AlSbO3 (R3m) by DFT (PBEsol) => calculated minimum direct band gap 2.892 eV